Simulation summary

compound & space group & system & theory & remark & binding energy E$_b$ (positive values indicate an attractive interaction) [eV] \\
\hline
Cu & Fm-3m & Mo-F pair (Mo on Cu's site and F on Cu's site), 108-site supercell, 4.58 Å apart, on lattice sites 4.37 Å apart, sharing no host neighbours & r²SCAN & this method missed its lab check on indium's pairs in Cu and Ag & 0.072 \\